Task: estimate the rev-vdW-DF2 result for AlH(CH3)2 adsorbed on Al/Rh-terminated RhAl(110) precovered with 11.9 F per nm² (1.01 nm² cell) (remark: the surface itself rearranges; an adsorbed state may be short-lived; it may split as it lands; the layer has a lower arrangement that the search missed; may include a further rebuilding of the surface).
Answer: closest Al(ads)–Rh(surf) contact 2.81 Å, nearest-neighbour distance from adsorbate Al to surface Al 2.94 Å, closest C(ads)–Rh(surf) contact 2.27 Å, closest H(ads)–Rh(surf) contact 1.63 Å, d_max(Al-C) within the adsorbate 2.19 Å and Al-H bond length of the adsorbed species 1.98 Å

Task: estimate the rev-vdW-DF2 result for Rh(100) with adsorbed Al(CH3)Cl (remark: some starts fell apart, so it may be short-lived).
Answer: closest Al(ads)–Rh(surf) contact 2.47 Å, closest Cl(ads)–Rh(surf) contact 2.49 Å, Al-C bond length of the adsorbed species 1.96 Å, C-H bond length of the adsorbed species 1.10 Å and Al-Cl bond length of the adsorbed species 2.38 Å